Computed values

Calculations on a neutral S vacancy in Hf2N2S (space group Immm) (25-atom cell, from the pure elements) with PBEsol yield a ΔEf of 4.35 eV.
With SevenNet-l3i5 (machine-learned potential), we obtain for a neutral vacant oxygen site in rutile stannic oxide (Sn-rich limit, 24-atom supercell) a ΔEf of 1.76 eV.
With PBEsol, we obtain for a neutral S vacancy in Pb5S2Se3 (space group C2/m) (30-atom cell, from the pure elements) (remark: doubtful) a ΔEf of 1.82 eV.
With PBE, we obtain for a neutral gallium antisite on the indium site in InGaN2 (space group P3m1, no. 156) (36-atom supercell, referenced to the pure elements) (remark: doubtful: it includes the strain energy of another functional's geometry) a ΔEf of -1.50 eV.
With MACE-MPA-0+D3(BJ) (machine-learned potential), we obtain for a neutral copper antisite on the aluminum site in Cu2AlGaSe4 (space group I-4, no. 82) (40-atom supercell, referenced to the pure elements) a ΔEf of 1.85 eV.
Calculations on a neutral vacant selenium site in GeSnSSe (space group R3m, no. 160) (28-atom supercell, referenced to the pure elements) with rev-vdW-DF2 yield a ΔEf of 2.37 eV.
Calculations on a neutral copper antisite on the mercury site in Zr4CuHg (space group P4/mmm, no. 123) (24-atom supercell, referenced to the pure elements) with PBEsol (remark: doubtful: it includes the strain energy of another functional's geometry) yield a ΔEf of 1.13 eV.
Calculations on a neutral vacant tin site in kesterite copper zinc tin sulfide (32-atom supercell, referenced to the pure elements) with MACE-MPA-0 (machine-learned potential) yield a ΔEf of 2.96 eV.
Calculations on a neutral vacant gallium site (site 2 of 2) in GaAlAs2 (space group P1, no. 1) (36-atom supercell, referenced to the pure elements) with PET-OMat-S+D3(BJ) (machine-learned potential) yield a ΔEf of 3.42 eV.
With WC, we obtain for a neutral vacant titanium site (site 1 of 2) in HfTi3O8 (space group C222, no. 21) (36-atom supercell, referenced to the pure elements) (remark: doubtful: it includes the strain energy of another functional's geometry) a ΔEf of 15.61 eV.
With rVV10, we obtain for a neutral O interstitial in W4SeTe7 (space group Cm) (24-atom cell, from the pure elements) a ΔEf of -1.32 eV.
With MACE-MPA-0 (machine-learned potential), we obtain for a neutral vacant gallium site (site 6 of 7) in InGa7As8 (space group P1, no. 1) (32-atom supercell, referenced to the pure elements) a ΔEf of 2.39 eV.
With SevenNet-l3i5 (machine-learned potential), we obtain for a neutral vacant nitrogen site (site 5 of 6) in In5AlN6 (space group P3m1, no. 156) (36-atom supercell, referenced to the pure elements) a ΔEf of 1.70 eV.
With PBEsol, we obtain for a neutral vacant aluminum site (next to 1 P and 3 Sb) in Al2PSb (space group P3m1, no. 156) (36-atom supercell, referenced to the pure elements) (remark: doubtful) a ΔEf of 1.57 eV.
With r2SCAN, we obtain for a neutral vacant silver site in monoclinic silver(I) carbonate (36-atom supercell, referenced to the pure elements) (remark: doubtful: it includes the strain energy of another functional's geometry) a ΔEf of 0.39 eV.
With PBEsol, we obtain for a neutral aluminum antisite on the phosphorus site (next to 1 Al and 3 Ga) in Ga5AlP2As4 (space group Pm, no. 6) (24-atom supercell, referenced to the pure elements) a ΔEf of 2.76 eV.